First-principles data

niobium(IV) carbide (NbC) (Fm$\bar{3}$m, no. 225), gallium diffusing by the vacancy mechanism, C-site species + V_C pair, chemical-potential range cut off by elemental precipitation or spontaneous vacancies, stability against other compounds not imposed by r2SCAN (remark: this method missed its lab check; diffusion in real samples may be far faster) => diffusion activation energy at the equilibrium vacancy concentration under Nb-rich conditions 2.72 eV, diffusion activation energy at the equilibrium vacancy concentration under C-rich conditions 2.78 eV
iridium dioxide (IrO$_2$) (P4$_2$/mnm, no. 136), platinum diffusing by the vacancy mechanism, Ir-site species + V_Ir pair, chemical-potential range cut off by elemental precipitation or spontaneous vacancies, stability against other compounds not imposed by PBEsol on r2SCAN geometries (remark: the same calculation in r2SCAN missed its lab check; a structure wasn't relaxed in its final electronic state; diffusion in real samples may be far faster) => diffusion activation energy at the equilibrium vacancy concentration under Ir-rich conditions 7.59 eV, diffusion activation energy at the equilibrium vacancy concentration under O-rich conditions 4.93 eV